Computed values

crystal	space group	system	method	remark	result
Cd2Hg4Se3Te3	P3m1	-	PET-OMat-S (machine-learned potential)	without LO-TO splitting	highest optical phonon frequency at Γ 166 cm^-1
Hf2VIn	P4/mmm	+1% biaxial strain in the (001) plane	DFT-r2SCAN	-	lattice constant a 3.422 Å; c 6.748 Å; calculated density 10.99 g/cm³; nearest-neighbor distance averaged over all atoms 2.901 Å; shortest Hf–neighbor distance in the first coordination shell 2.848 Å; longest Hf–neighbour distance in the first coordination sphere 3.422 Å